DFT results

Task: estimate the r2SCAN+rVV10 result for MoOF4 adsorbed on SiOCH model surface of methylated a-SiO2 (2.8 Si-CH3/nm², 1.4 OH/nm²) (simulation cell cross-section 1.45 nm²) (remark: one patch of a glass that a learned potential made; the slab may have a lower form).
Answer: nearest-neighbor distance from the molecule's Mo to surface O 2.45 Å, nearest-neighbor distance from the molecule's F to surface H 1.89 Å and q_Bader of the adsorbed molecule -0.07 e

Q: What does r2SCAN+rVV10 give for tetrakis(dimethylamido)molybdenum adsorbed on a full inhibitor layer of bis(dimethylamino)dimethylsilane (bound by SiMe2(NMe2)2 + H* → SiC4H12N* + C2H7N; 1.8 per nm²), less one molecule per cell, on OH-terminated amorphous Al2O3 (7.2 OH nm⁻²) (simulation cell cross-section 1.11 nm²) (remark: its electronic state is in doubt; one patch of a glass that a learned potential made; the slab has a lower form)?
A: The nearest-neighbor distance from the molecule's Mo to surface O is 2.44 Å, the nearest-neighbor distance from the molecule's N to surface Al is 1.99 Å, the precursor Mo height above the top non-hydrogen atom of the undisturbed layer is -0.7 Å and the q_Bader of the adsorbed molecule is -0.01 e.